Simulation summary

GaN:Zn (P63mc, [Zn] = 1.2×10²¹ cm⁻³, 2.78% of Ga sites), periodic array of neutral dopants, at the undoped r2SCAN lattice, no spin-orbit coupling by LAK on r2SCAN geometries (remark: the same calculation in HSE06 missed its lab check) -> computed change in Eg on adding as many holes to the undoped host in jellium 0.027 eV, shift of the absorption edge to higher energy in the dopant-free host with the same number of holes in jellium 0.298 eV, m*_opt (undoped host + jellium, same hole concentration) 1.47 m_e, unscreened plasma frequency ħω_p (undoped host, same hole density, compensating jellium) 1.07 eV
Si:Al (Fd-3m, [Al] = 3.9×10²⁰ cm⁻³, 0.781% of Si sites), periodic array of neutral dopants, at the undoped r2SCAN lattice, no spin-orbit coupling by TASK on r2SCAN geometries (remark: the same calculation in HSE06 missed its lab check) -> computed change in Eg on adding as many holes to the undoped host in jellium 0.009 eV, m*_opt (undoped host + jellium, same hole concentration) 0.314 m_e, unscreened plasma frequency ħω_p (undoped host, same hole density, compensating jellium) 1.30 eV
2H-MoSe2:Nb (P63/mmc, [Nb] = 3.2×10²⁰ cm⁻³, 2% of Mo sites), bulk layered crystal, periodic array of neutral dopants, at the undoped r2SCAN+rVV10 lattice, no spin-orbit coupling by r2SCAN on r2SCAN+rVV10 geometries (remark: the same calculation in HSE06 missed its lab check) -> computed change in Eg on adding as many holes to the undoped host in jellium 0.004 eV, m*_opt (undoped host + jellium, same hole concentration) 0.963 m_e, unscreened plasma frequency ħω_p (undoped host, same hole density, compensating jellium) 0.680 eV
β-phase Ga2O3 (C2/m) doped on O sites to Cl/(Cl + O) = 1.67 at.% (9.5×10²⁰ Cl atoms/cm³), periodic array of neutral dopants, site beside 3 Ga (1 of them tetrahedral), at the undoped r2SCAN lattice, no spin-orbit coupling by LAK on r2SCAN geometries (remark: the same calculation in HSE06 missed its lab check) -> computed bandgap shift of the undoped host with the same number of added electrons and a uniform compensating background -0.005 eV, optical gap widening in a charged cell of the undoped host with as many extra electrons and a uniform positive background 1.024 eV, optical effective mass of the undoped host with the same number of electrons added in a jellium background 0.427 m_e, unscreened plasma frequency of the undoped host with the same number of electrons in a jellium background 1.75 eV
fluorine-doped P6₃mc ZnO with 2.08% substitution on the oxygen sublattice (8.8×10²⁰ dopant atoms/cm³), periodic array of neutral dopants, at the undoped r2SCAN lattice, no spin-orbit coupling by DFT-r2SCAN (remark: the same calculation in HSE06 missed its lab check) -> computed bandgap shift of the undoped host with the same number of added electrons and a uniform compensating background -0.018 eV, optical gap widening in a charged cell of the undoped host with as many extra electrons and a uniform positive background 1.162 eV, optical effective mass of the undoped host with the same number of electrons added in a jellium background 0.437 m_e, unscreened plasma frequency of the undoped host with the same number of electrons in a jellium background 1.67 eV
silicon-doped P6₃mc GaN with 2.08% substitution on the gallium sublattice (9.2×10²⁰ dopant atoms/cm³), periodic array of neutral dopants, at the undoped r2SCAN lattice, no spin-orbit coupling by HSE06 on r2SCAN geometries (remark: this method missed its lab check) -> computed bandgap shift of the undoped host with the same number of added electrons and a uniform compensating background -0.102 eV, optical gap widening in a charged cell of the undoped host with as many extra electrons and a uniform positive background 1.250 eV, optical effective mass of the undoped host with the same number of electrons added in a jellium background 0.399 m_e, unscreened plasma frequency of the undoped host with the same number of electrons in a jellium background 1.78 eV
heavily Al-doped Si3Ge (P-4m2) with 1.56% substitution on the Ge sublattice (1.9×10²⁰ cm⁻³), ordered alloy, periodic array of neutral dopants, at the undoped r2SCAN lattice, no spin-orbit coupling by LAK on r2SCAN geometries (remark: the same calculation in HSE06 missed its lab check) -> computed change in Eg on adding as many holes to the undoped host in jellium 0.004 eV, m*_opt (undoped host + jellium, same hole concentration) 0.329 m_e, unscreened plasma frequency ħω_p (undoped host, same hole density, compensating jellium) 0.889 eV
4H-SiC (P63mc) at a substitutional Sb doping level of 7.6×10²⁰/cm³ (1.56% of C lattice sites), periodic array of neutral dopants, site beside 4 Si (hexagonal), at the undoped r2SCAN lattice, site symmetry 3m, no spin-orbit coupling by TASK on r2SCAN geometries (remark: the same calculation in HSE06 missed its lab check; another form is close in energy, and other methods may prefer it) -> computed bandgap shift of the undoped host with the same number of added electrons and a uniform compensating background -0.020 eV, optical effective mass of the undoped host with the same number of electrons added in a jellium background 0.407 m_e, unscreened plasma frequency of the undoped host with the same number of electrons in a jellium background 1.60 eV
Si3Ge (P-4m2) with Al on 0.694% of the Si sites (2.5×10²⁰ cm⁻³), ordered alloy, periodic array of neutral dopants, site beside 2 Si and 2 Ge, at the undoped r2SCAN lattice, site symmetry mm2, no spin-orbit coupling by DFT-r2SCAN (remark: the same calculation in HSE06 missed its lab check; another form is close in energy, and other methods may prefer it) -> computed change in Eg on adding as many holes to the undoped host in jellium 0.005 eV, m*_opt (undoped host + jellium, same hole concentration) 0.317 m_e, unscreened plasma frequency ħω_p (undoped host, same hole density, compensating jellium) 1.04 eV
β-phase Ga2O3 (C2/m) doped on O sites to F/(F + O) = 1.11 at.% (6.3×10²⁰ F atoms/cm³), periodic array of neutral dopants, site beside 3 Ga (1 of them tetrahedral), at the undoped r2SCAN lattice, site symmetry m, no spin-orbit coupling by LAK on r2SCAN geometries (remark: the same calculation in HSE06 missed its lab check; another form is close in energy, and other methods may prefer it) -> computed bandgap shift of the undoped host with the same number of added electrons and a uniform compensating background -0.003 eV, optical gap widening in a charged cell of the undoped host with as many extra electrons and a uniform positive background 0.826 eV, optical effective mass of the undoped host with the same number of electrons added in a jellium background 0.393 m_e, unscreened plasma frequency of the undoped host with the same number of electrons in a jellium background 1.49 eV
4H-SiC (P63mc) with a substitutional As concentration of 1.0×10²¹/cm³ (2.08% of Si lattice sites), periodic array of neutral dopants, site beside 4 C (quasi-cubic), at the undoped r2SCAN lattice, site symmetry 3m, no spin-orbit coupling by DFT-r2SCAN (remark: the same calculation in HSE06 missed its lab check; another form is close in energy, and other methods may prefer it) -> computed bandgap shift of the undoped host with the same number of added electrons and a uniform compensating background -0.009 eV, optical effective mass of the undoped host with the same number of electrons added in a jellium background 0.429 m_e, unscreened plasma frequency of the undoped host with the same number of electrons in a jellium background 1.80 eV
SiGe (F-43m) with Tl replacing 3.12% of the Ge atoms (7.3×10²⁰ cm⁻³), ordered alloy, periodic array of neutral dopants, at the undoped r2SCAN lattice, no spin-orbit coupling by DFT-r2SCAN (remark: the same calculation in HSE06 missed its lab check) -> computed change in Eg on adding as many holes to the undoped host in jellium 0.016 eV, m*_opt (undoped host + jellium, same hole concentration) 0.318 m_e, unscreened plasma frequency ħω_p (undoped host, same hole density, compensating jellium) 1.78 eV
Ge (Fd-3m) with Al on 0.781% of the Ge sites (3.4×10²⁰ cm⁻³), periodic array of neutral dopants, at the undoped r2SCAN lattice, no spin-orbit coupling, conduction band edge taken at L by DFT-r2SCAN (remark: the same calculation in HSE06 missed its lab check; the band edge that is followed isn't the host's outermost in this method) -> computed change in Eg on adding as many holes to the undoped host in jellium 0.004 eV
heavily boron-doped silicon (Fd-3m, 3.12% of sites substituted, 1.5×10²¹ cm⁻³), periodic array of neutral dopants, at the undoped r2SCAN lattice, no spin-orbit coupling by LAK on r2SCAN geometries (remark: the same calculation in HSE06 missed its lab check) -> computed change in Eg on adding as many holes to the undoped host in jellium 0.032 eV, m*_opt (undoped host + jellium, same hole concentration) 0.411 m_e, unscreened plasma frequency ħω_p (undoped host, same hole density, compensating jellium) 2.28 eV
F-doped β-Ga2O3 (C2/m, 2.78% of O sites substituted, 1.6×10²¹ cm⁻³), periodic array of neutral dopants, site beside 3 Ga (1 of them tetrahedral), at the undoped r2SCAN lattice, site symmetry m, no spin-orbit coupling by DFT-r2SCAN (remark: the same calculation in HSE06 missed its lab check; another form is close in energy, and other methods may prefer it) -> computed bandgap shift of the undoped host with the same number of added electrons and a uniform compensating background -0.020 eV, optical gap widening in a charged cell of the undoped host with as many extra electrons and a uniform positive background 1.356 eV, optical effective mass of the undoped host with the same number of electrons added in a jellium background 0.483 m_e, unscreened plasma frequency of the undoped host with the same number of electrons in a jellium background 2.13 eV
Ge (Fd-3m) with Sb on 1.56% of the Ge sites (6.8×10²⁰ cm⁻³), periodic array of neutral dopants, at the undoped r2SCAN lattice, no spin-orbit coupling, conduction band edge taken at L by LAK on r2SCAN geometries (remark: the same calculation in HSE06 missed its lab check) -> computed bandgap shift of the undoped host with the same number of added electrons and a uniform compensating background -0.007 eV
GaAs (F-43m) with Be replacing 3.12% of the Ga atoms (6.9×10²⁰ cm⁻³), periodic array of neutral dopants, at the undoped r2SCAN lattice, no spin-orbit coupling by DFT-r2SCAN (remark: the same calculation in HSE06 missed its lab check) -> computed change in Eg on adding as many holes to the undoped host in jellium 0.006 eV, shift of the absorption edge to higher energy in the dopant-free host with the same number of holes in jellium 0.422 eV, m*_opt (undoped host + jellium, same hole concentration) 0.411 m_e, unscreened plasma frequency ħω_p (undoped host, same hole density, compensating jellium) 1.52 eV
3C-SiC (F-43m) containing 1.8×10²¹ cm⁻³ of substitutional Sb_Si (3.7% of the Si sublattice), periodic array of neutral dopants, at the undoped r2SCAN lattice, no spin-orbit coupling by TASK on r2SCAN geometries (remark: the same calculation in HSE06 missed its lab check) -> computed bandgap shift of the undoped host with the same number of added electrons and a uniform compensating background -0.053 eV, optical effective mass of the undoped host with the same number of electrons added in a jellium background 0.354 m_e, unscreened plasma frequency of the undoped host with the same number of electrons in a jellium background 2.64 eV
2H-WS2:As (P63/mmc, 6.25% S-site substitution, [As] = 2.3×10²¹ cm⁻³), bulk layered crystal, periodic array of neutral dopants, at the undoped r2SCAN+rVV10 lattice, no spin-orbit coupling by HSE06 on r2SCAN+rVV10 geometries (remark: this method missed its lab check) -> computed change in Eg on adding as many holes to the undoped host in jellium -0.065 eV, m*_opt (undoped host + jellium, same hole concentration) 0.759 m_e, unscreened plasma frequency ħω_p (undoped host, same hole density, compensating jellium) 2.04 eV
SnO2 (P42/mnm) doped on the O site at an atomic ratio Br/(Br+O) of 2.08% (1.1×10²¹ cm⁻³), periodic array of neutral dopants, at the undoped r2SCAN lattice, site symmetry m, no spin-orbit coupling by HSE06 on r2SCAN geometries (remark: this method missed its lab check; another form is close in energy, and other methods may prefer it) -> computed bandgap shift of the undoped host with the same number of added electrons and a uniform compensating background -0.113 eV, optical gap widening in a charged cell of the undoped host with as many extra electrons and a uniform positive background 1.437 eV, optical effective mass of the undoped host with the same number of electrons added in a jellium background 0.377 m_e, unscreened plasma frequency of the undoped host with the same number of electrons in a jellium background 2.05 eV
silicon-doped P6₃mc ZnO with 1.39% substitution on the zinc sublattice (5.9×10²⁰ dopant atoms/cm³), periodic array of neutral dopants, at the undoped r2SCAN lattice, no spin-orbit coupling by TASK on r2SCAN geometries (remark: the same calculation in HSE06 missed its lab check) -> computed bandgap shift of the undoped host with the same number of added electrons and a uniform compensating background -0.061 eV, optical gap widening in a charged cell of the undoped host with as many extra electrons and a uniform positive background 1.230 eV, optical effective mass of the undoped host with the same number of electrons added in a jellium background 0.458 m_e, unscreened plasma frequency of the undoped host with the same number of electrons in a jellium background 1.88 eV
Al-substituted SiGe (F-43m, Ge-site dopant fraction 6.25%, dopant concentration 1.5×10²¹ cm⁻³), ordered alloy, periodic array of neutral dopants, at the undoped r2SCAN lattice, no spin-orbit coupling by TASK on r2SCAN geometries (remark: the same calculation in HSE06 missed its lab check) -> computed change in Eg on adding as many holes to the undoped host in jellium 0.035 eV, m*_opt (undoped host + jellium, same hole concentration) 0.322 m_e, unscreened plasma frequency ħω_p (undoped host, same hole density, compensating jellium) 2.50 eV
SiGe (F-43m) with P replacing 3.7% of the Ge atoms (8.7×10²⁰ cm⁻³), ordered alloy, periodic array of neutral dopants, at the undoped r2SCAN lattice, no spin-orbit coupling by HSE06 on r2SCAN geometries (remark: this method missed its lab check) -> computed bandgap shift of the undoped host with the same number of added electrons and a uniform compensating background -0.036 eV, optical effective mass of the undoped host with the same number of electrons added in a jellium background 0.361 m_e, unscreened plasma frequency of the undoped host with the same number of electrons in a jellium background 1.82 eV
Si3Ge (P-4m2) with Al on 12.5% of the Ge sites (1.5×10²¹ cm⁻³), ordered alloy, periodic array of neutral dopants, at the undoped r2SCAN lattice, no spin-orbit coupling by HSE06 on r2SCAN geometries (remark: this method missed its lab check) -> computed change in Eg on adding as many holes to the undoped host in jellium -0.002 eV, m*_opt (undoped host + jellium, same hole concentration) 0.374 m_e, unscreened plasma frequency ħω_p (undoped host, same hole density, compensating jellium) 2.36 eV
GaAs (F-43m) with Zn on 6.25% of the Ga sites (1.4×10²¹ cm⁻³), periodic array of neutral dopants, at the undoped r2SCAN lattice, no spin-orbit coupling by HSE06 on r2SCAN geometries (remark: this method missed its lab check) -> computed change in Eg on adding as many holes to the undoped host in jellium -0.024 eV, shift of the absorption edge to higher energy in the dopant-free host with the same number of holes in jellium 0.633 eV, m*_opt (undoped host + jellium, same hole concentration) 0.429 m_e, unscreened plasma frequency ħω_p (undoped host, same hole density, compensating jellium) 2.10 eV
R3m InGaZnO4 with 25% of the Zn atoms replaced by Zr (3.1×10²¹ cm⁻³), crystal with Ga and Zn in separate layers, periodic array of neutral dopants, at the undoped r2SCAN lattice, no spin-orbit coupling by LAK on r2SCAN geometries (remark: the same calculation in HSE06 missed its lab check) -> computed bandgap shift of the undoped host with the same number of added electrons and a uniform compensating background 0.035 eV, optical gap widening in a charged cell of the undoped host with as many extra electrons and a uniform positive background 2.733 eV, optical effective mass of the undoped host with the same number of electrons added in a jellium background 0.771 m_e, unscreened plasma frequency of the undoped host with the same number of electrons in a jellium background 3.31 eV
InAs (F-43m) with Ge replacing 3.7% of the As atoms (6.6×10²⁰ cm⁻³), periodic array of neutral dopants, at the undoped r2SCAN+rVV10 lattice, no spin-orbit coupling by LAK on r2SCAN geometries (remark: the same calculation in HSE06 missed its lab check) -> computed change in Eg on adding as many holes to the undoped host in jellium 0.006 eV, shift of the absorption edge to higher energy in the dopant-free host with the same number of holes in jellium 0.387 eV, m*_opt (undoped host + jellium, same hole concentration) 0.497 m_e, unscreened plasma frequency ħω_p (undoped host, same hole density, compensating jellium) 1.35 eV
4H-SiC (P63mc) with As on 1.56% of the C sites (7.6×10²⁰ cm⁻³), periodic array of neutral dopants, site beside 4 Si (hexagonal), at the undoped r2SCAN lattice, site symmetry 3m, no spin-orbit coupling by DFT-r2SCAN (remark: the same calculation in HSE06 missed its lab check; another form is close in energy, and other methods may prefer it) -> computed bandgap shift of the undoped host with the same number of added electrons and a uniform compensating background -0.006 eV, optical effective mass of the undoped host with the same number of electrons added in a jellium background 0.420 m_e, unscreened plasma frequency of the undoped host with the same number of electrons in a jellium background 1.58 eV
Ge-substituted InP (F-43m, P-site dopant fraction 6.25%, dopant concentration 1.2×10²¹ cm⁻³), periodic array of neutral dopants, at the undoped r2SCAN+rVV10 lattice, no spin-orbit coupling by DFT-r2SCAN (remark: the same calculation in HSE06 missed its lab check) -> computed change in Eg on adding as many holes to the undoped host in jellium 0.024 eV, shift of the absorption edge to higher energy in the dopant-free host with the same number of holes in jellium 0.541 eV, m*_opt (undoped host + jellium, same hole concentration) 0.547 m_e, unscreened plasma frequency ħω_p (undoped host, same hole density, compensating jellium) 1.76 eV
Br-doped β-Ga2O3 (C2/m, 2.78% of O sites substituted, 1.6×10²¹ cm⁻³), periodic array of neutral dopants, site beside 3 Ga (1 of them tetrahedral), at the undoped r2SCAN lattice, no spin-orbit coupling by LAK on r2SCAN geometries (remark: the same calculation in HSE06 missed its lab check; forms that distort the whole host were lower) -> computed bandgap shift of the undoped host with the same number of added electrons and a uniform compensating background -0.009 eV, optical gap widening in a charged cell of the undoped host with as many extra electrons and a uniform positive background 1.345 eV, optical effective mass of the undoped host with the same number of electrons added in a jellium background 0.482 m_e, unscreened plasma frequency of the undoped host with the same number of electrons in a jellium background 2.13 eV
magnesium-doped P6₃mc GaN with 2.08% substitution on the gallium sublattice (9.2×10²⁰ dopant atoms/cm³), periodic array of neutral dopants, at the undoped r2SCAN lattice, no spin-orbit coupling by HSE06 on r2SCAN geometries (remark: this method missed its lab check) -> computed change in Eg on adding as many holes to the undoped host in jellium -0.029 eV, shift of the absorption edge to higher energy in the dopant-free host with the same number of holes in jellium 0.226 eV, m*_opt (undoped host + jellium, same hole concentration) 1.30 m_e, unscreened plasma frequency ħω_p (undoped host, same hole density, compensating jellium) 0.985 eV
ZnO:Ga (P63mc, [Ga] = 1.2×10²¹ cm⁻³, 2.78% of Zn sites), periodic array of neutral dopants, at the undoped r2SCAN lattice, no spin-orbit coupling by LAK on r2SCAN geometries (remark: the same calculation in HSE06 missed its lab check) -> computed bandgap shift of the undoped host with the same number of added electrons and a uniform compensating background -0.009 eV, optical gap widening in a charged cell of the undoped host with as many extra electrons and a uniform positive background 1.313 eV, optical effective mass of the undoped host with the same number of electrons added in a jellium background 0.469 m_e, unscreened plasma frequency of the undoped host with the same number of electrons in a jellium background 1.86 eV